Computed values

rev-vdW-DF2 predicts that a substitutional molybdenum impurity on a host site 4.5 Å below the stepped (211) face of rhodium has a Mo height above the topmost atoms of the clean surface of -4.54 Å, a Mo displacement from the ideal lattice site of 0.01 Å, a distance between Mo and the closest Rh atom of 2.66 Å, a Mo Bader charge of 0.96 e and a maximum host-atom displacement Δr_max of 0.04 Å.
rev-vdW-DF2 gives the C54-TiSi2(111) slab with one Mo atom substituted at the Ti site 4.7 Å below its Si-terminated surface (axes a < b < c) (remark: the clean surface is partly reconstructed) a Mo height above the topmost atoms of the clean surface of -4.70 Å, a Mo displacement from the ideal lattice site of 0.02 Å, a distance between Mo and the closest Si atom of 2.54 Å, a Mo Bader charge of 0.14 e and a maximum host-atom displacement Δr_max of 0.05 Å.